1. Mo(CO)6/Cu(100), clean surface, not dissociated, surface concentration 0.99E14 cm-2: r²SCAN+rVV10 (remark: at best metastable, as a reacted form is lower in r2SCAN+rVV10) d_min(O_ads-Cu_surf) 2.25 angstrom, d_min(C_ads-Cu_surf) 1.99 angstrom, largest Δd(Mo-C) on adsorption 0.212 angstrom, largest Δd(C-O) on adsorption 0.088 angstrom